GaAlO3 (space group R3), Zn substituting for Al (site 2 of 2), 1 in 8 by DFT (PBEsol) -> lattice constant a 4.924 Å, lattice constant c 13.74 Å, average bond length at the dopant site (6 nearest neighbors) 2.160 Å, change in average atomic volume -0.030 %
trigonal BaCaMg₈Y₂ (space group No. 156) by DFT (r2SCAN) (remark: doubtful: it includes the strain energy of another functional's geometry) -> E_f -0.07 eV/atom
diamond cubic Si (space group Fd-3m), (001) surface, 12.2 Å film, hydrogen-capped by DFT (PBEsol) -> calculated E_gap 0.98 eV; vs lab value: bulk Si (diamond structure, Fd-3m): band gap = 1.12 eV
rhombohedral Zn₂SSe(11-20) surface (space group No. 160), d_slab = 3.9 Å by HSE06@PBE -> E_vac − E_VBM 6.69 eV
orthorhombic SnSiO₄ (space group No. 20), N at the O position (N_O) (site 1 of 2), 1 in every 16 substituted by WC -> net spin magnetisation per cell 1 μB, largest single-site spin moment (m_max) 0.758 μB
chalcopyrite CuAlTe₂ by DFT (PBEsol) -> lattice constant a 5.998 Å, lattice constant c 11.95 Å, ρ_calc 5.343 g/cm3, mean NN distance 2.573 Å, shortest interatomic distance 2.551 Å; vs lab value: a = 5.976, c = 11.8 Å (chalcopyrite, 298 K), density = 5.5 g/cm³ (chalcopyrite)
rock salt ScN(110) surface (space group No. 225), d_slab = 6.4 Å by DFT (PBEsol) -> conduction band minimum below the vacuum level 2.64 eV
tetragonal In₅P₃Bi₂(100) surface (space group No. 119), d_slab = 4.4 Å by DFT (PBEsol) -> conduction band minimum below the vacuum level 3.73 eV
orthorhombic WFeCo₂Sb₂ (space group No. 51), neutral missing Co atom (V_Co) (next to 2 Fe, 5 Sb and 4 W), 24-atom cell, μ_i = μ_i(pure element) by PET-OMat-S (machine-learned potential) -> ΔE_f -0.08 eV
B2 AlNi(110) surface, d_slab = 16.4 Å by DFT (r2SCAN) -> density of states within about 0.2 eV of the Fermi energy 0.448 states/eV per atom
MnSb, (11-20)-oriented slab, thickness t ≈ 8 Å by DFT (PBE) -> density of states within about 0.2 eV of the Fermi energy 0.646 states/eV per atom, spin polarisation in the vicinity of the Fermi level -8.52 %, largest single-site spin moment (m_max) 3.378 μB
MoPt₂, (001)-oriented slab, about 12 Å thick, with silver in place of the outermost platinum by DFT (PBEsol) -> mean NN distance 2.712 Å, thickness excluding van der Waals radii 11.33 Å, nearest-neighbor distance between a substituted site and the rest of the film 2.846 Å